First-principles data

Task: estimate the r2SCAN meta-GGA result for GdPt2Si2 (gadolinium platinum silicide) [P4/nmm, tetragonal].
Answer: energy of formation -1.15 eV/atom